DFT results

- Al₁₈Ni₃Co₅ in #8, compare: mixture: PBEsol against the same mixture relaxed again energy in PBEsol above the mixture of its competing phases 2 meV per atom
- sillenite-type Bi₁₂SiO₂₀, (310)-oriented surface: r2SCAN meta-GGA surface energy 0.56 J/m²
- GaMg₂AgS₄ in #121, temperature: 600, carriers: holes, doping: 19: r2SCAN meta-GGA ratio of the best axis's peak power factor with holes at 600 K by AMSET to the worst axis's at that doping 3.1, peak figure of merit with holes at 600 K for an assumed lattice 0.23, holes' deformation potential 0.8 eV, electronic permittivity, as AMSET was given it 4.8, static permittivity, as AMSET was given it 7.3, polar phonon's effective energy 45 meV
- Bi₃SeS₃ in #11: r2SCAN+rVV10 density 6.76 g/cm³, energy above competing phases 123 meV/atom, cohesive energy 3.10 eV/atom, states at Fermi level 0.27 per eV per atom
- D019 SnMg₃: r2SCAN meta-GGA volume 22.2 Å³ per atom
- Bi₂Sc₃Te in #139: r2SCAN meta-GGA density 7.09 g/cm³, energy above competing phases 26 meV/atom, cohesive energy 4.15 eV/atom, states at Fermi level 0.38 per eV per atom
- half-Heusler SnPtTh: r2SCAN meta-GGA formation energy -1.18 eV per atom
- VSr₂Cl₆ in #14: r2SCAN meta-GGA density 3.20 g/cm³, energy above competing phases 2 meV/atom, cohesive energy 4.26 eV/atom
- Ni₅GeAs in #123: r2SCAN meta-GGA volume 11.9 Å³ per atom
- BaHg2Sn2 in C2/m: the Boltzmann equation for a metal (on r2SCAN's electron-phonon coupling, with PBEsol's spin-orbit correction) mean free path of electrons at 300 K in r2SCAN, with any correction for spin-orbit coupling 8.7 nm, phonon-limited resistivity at 300 K in r2SCAN, with any correction for spin-orbit coupling 74.91 μΩ cm, resistivity at 300 K of a square wire 8 nm wide in r2SCAN, with any correction for spin-orbit coupling 109.6 μΩ cm, Drude lifetime of the electrons at 300 K in r2SCAN, with any correction for spin-orbit coupling 13.4 fs, ratio of the highest to the lowest resistivity by direction 1.74, phonon-limited resistivity at 300 K along the best direction 58.57 μΩ cm
- wurtzite CdO in P63mc: HSE06 hybrid DFT lattice thermal conductivity in its best direction at 300 K by the Boltzmann equation in HSE06 24.49 W/(m K)
- CdBa₂Se₃ in #62, (001)-oriented surface: r2SCAN+rVV10 surface energy 0.53 J/m²
- Bi₂SeS₂ in #62, temperature: 600, bands: hse06, carriers: electrons, doping: 19: phonons at Γ and the response to a field (r2SCAN+rVV10) static permittivity, as AMSET was given it 62.0, polar phonon's effective energy 23 meV
- Zn₅Se₄S in #82: r2SCAN with spin-orbit coupling linear coefficient of the conduction edge's spin splitting in r2SCAN 0.00 eV Å, share of Rashba's pattern in the conduction edge's spins in r2SCAN 0.00 %, valley splitting of the valence edge in r2SCAN 0.000 meV
- HgZnTeSe in R3m: r2SCAN+rVV10 volume 28.4 Å³ per atom
- As₂Te₂Se in #166: r2SCAN's bands fitted to HSE06's (with spin-orbit coupling) band gap of the bands used, in HSE06 with spin-orbit coupling 0.64 eV
- D03-ordered AlFe₃: r2SCAN meta-GGA share of the positive part of the expansion at 300 K that modes with a negative Grüneisen parameter cancel, by r2SCAN 0.00 %, mean linear thermal expansion at 300 K in the full quasi-harmonic approximation by r2SCAN 13.2 10⁻⁶/K [experiment: linear thermal expansion coefficient = 19 10⁻⁶/K (DO3)]
- CuLa₄ in #87: r2SCAN meta-GGA volume 32.7 Å³ per atom
- Sn₇GeO₁₆ in #71: HSE06 hybrid DFT volume 11.7 Å³ per atom
- AgCu₇ in #225: r2SCAN meta-GGA reflectance at 555 nm 67 %, contrast of the reflectance between polarisations at 555 nm 0 points
- TiMg₃BaN₄ in #8: r2SCANh calculated least direct gap 3.59 eV, calculated band gap with spin-orbit coupling 3.33 eV, density 4.19 g/cm³, energy above competing phases -10 meV/atom
- MgSb₂O₆ in #136: perturbation theory (r2SCAN) electronic permittivity, as AMSET was given it 3.8
- Al₂CaO₄ in #227: r2SCAN meta-GGA density 3.50 g/cm³, energy above competing phases 147 meV/atom, cohesive energy 6.13 eV/atom [experiment: Al2CaO4 (P21/c): density = 2.98 g/cm³ (printed as relative density)]
- Al2BiAs in P-4m2: Boltzmann equation in r2SCAN+rVV10 share of the lattice thermal conductivity that is tunnelling between modes at 300 K by the Boltzmann equation in r2SCAN 0.00 %, ratio of the best direction's lattice thermal conductivity to the worst's at 300 K by the Boltzmann equation in r2SCAN 1.43, lattice thermal conductivity in its worst direction at 300 K by the Boltzmann equation in r2SCAN 20.91 W/(m K), mean width of the phonons, as a share of their frequency, at 300 K by the Boltzmann equation in r2SCAN 0.30 %, mean lattice thermal conductivity in r2SCAN with dispersion forces at 300 K 26.9 W/(m K)